{"formula": "rock-salt scandium(II) oxide", "xc": "linear response in PBEsol", "total EPC strength": 1.03}
{"formula": "YZn3P3", "sg": "P63/mmc", "xc": "DD-r²SCANH with spin-orbit coupling", "Eg^dir − Eg (DD-r2SCANH) [eV]": 1.12}
{"formula": "ThBeSi", "sg": "P-6m2", "xc": "r²SCAN+rVV10", "density ρ [g/cm3]": 7.83, "energy relative to competing phases [meV/atom]": 10, "cohesion energy [eV per atom]": 5.70, "N(EF) [per eV per atom]": 0.16}
{"formula": "Pb2(BO3)F", "sg": "P1", "case": "gap: HSE06, wavelength: 589, thickness: 500", "xc": "r²SCAN with independent particles and HSE06's gap, at long wavelengths", "static refractive index in the independent-particle approximation": 2.01, "long-wavelength birefringence in the independent-particle approximation": 0.134}
{"formula": "CsAu2F7", "sg": "Cc", "xc": "DFT (r2SCAN)", "volume per atom [A^3/atom]": 19}
{"formula": "YInSe2", "sg": "R-3m", "xc": "DFT (r2SCAN)", "heat of formation [eV per atom]": -1.5}
{"formula": "Li3MgPt2Ge2", "sg": "R3m", "case": "wavelength: 633, thickness: 10", "xc": "PBEsol, from the optical spectrum", "conduction-electron plasma energy [eV]": 6.79}
{"formula": "Th2OsGe2", "sg": "C2/m", "xc": "DFT (r2SCAN)", "density ρ [g/cm3]": 11.47, "energy relative to competing phases [meV/atom]": 39, "cohesion energy [eV per atom]": 6.24, "N(EF) [per eV per atom]": 0.36}
{"formula": "NaHoTi2O6", "sg": "Pm", "xc": "DFT (r2SCAN)", "remark": "4f moments left out", "net spin moment [μB per atom]": 0.0}
{"formula": "Na2BaNiSi3", "sg": "Cmcm", "xc": "r²SCAN+rVV10", "heat of formation [eV per atom]": -0.3}
{"formula": "Li7MgB7", "sg": "P-6m2", "xc": "DFT (r2SCAN)", "net spin moment [μB per atom]": 0.0}
{"formula": "LiRuAs", "sg": "P4/nmm", "xc": "DFT (PBE)", "volume per atom [A^3/atom]": 17}